First-principles data

Calculations on Si: the Si(001) surface with 1 Cl, 3 Ge and 2 Si added, structure 5c4773 with PBEsol yield an energy relative to the initial configuration of -0.35 eV.
Calculations on HfO2: monoclinic HfO2 with 1 Si added, and 1 Hf and 2 O removed, in charge state +2, structure ba4361 with PBEsol yield an energy relative to the initial configuration of -0.54 eV.